First-principles data

crystal	symmetry	functional	theoretical band gap [eV]
TaCoRhIr	Pmmm	DFT (r2SCAN)	0.0
BaMgCuGe2	I-4m2	DFT (r2SCAN)	0.0